Crystal & Space group & Case & Functional & Calculated minimum direct energy gap [eV] & experiment \\
\hline
rutile MgF2 & - & (110)-oriented surface, thickness t = 16.4 Å & HSE06 hybrid DFT & 8.260 & bulk MgF2 (P42/mnm): band gap 12.0 eV \\
MgCd4Se2Te3 & Cm & (010) surface, 8.9 Å film & HSE06 hybrid DFT & 2.390 & - \\
CsGaBr4 & Pnma & - & GW (G0W0@r2SCAN) & 6.365 & - \\
MgCdSeTe & R3m & (11-20)-oriented surface, thickness t = 8.8 Å & HSE06 hybrid DFT & 2.724 & - \\
Cs3Cl2Br & P-3m1 & (10-10)-oriented surface, thickness t = 8.6 Å & HSE06@PBE & 4.678 & - \\
ordered Sb2S0.5Te2.5 & C2/m & two-dimensional (2D) nanosheet, 2-layer & HSE06+D3 & 0.717 & - \\
ordered LaP0.2As0.8 & Immm & (010)-oriented surface, thickness t = 9.1 Å & HSE06 hybrid DFT & 0.180 & - \\
Bi2SSe2 & R3m & two-dimensional (2D) nanosheet, 2-layer & HSE06+D3 & 1.183 & - \\